DFT results

pyrrole adsorbed on bare Ir(111), coverage 0.98 × 10¹⁴ cm⁻², molecular state by r²SCAN+rVV10 => net Bader charge on the adsorbate -0.01 e, work function change on adsorption -1.59 eV
SOCl2 adsorbed on α-cristobalite SiO2(101) with 2.4 × 10¹⁴ OSiMe3 and 2.4 × 10¹⁴ OH per cm², coverage 0.61 per nm², reacted: CH3SOCl2 (with CH3 from the surface, on Si) by ωB97M-V//r²SCAN+rVV10 (remark: not checked against measurements; one of several forms of this termination; other products may be lower) => reactive adsorption energy from the gas (negative if exothermic) -0.92 eV